At the PBE level, Co1 Ru2 (space group P$\bar{3}$m1, no. 164) shows a net magnetic moment μ of 0.42 μ_B/atom.
According to PBEsol, a 2D sheet of S1 Se3 Ta2 Te4 V2 (in the Ta$_{2}$Nb$_{2}$Se$_{3}$STe$_{4}$ lattice) has a net magnetic moment μ of 0.30 μ_B/atom.
According to mBJ, Lu1 O7 Si2 Ti1 (space group C2/c, no. 15) has a net magnetic moment μ of 0.09 μ_B/atom.
According to r2SCAN, Ni3TeO6 (space group R3) (spins ferromagnetic) has a net magnetic moment μ of 0.60 μ_B/atom.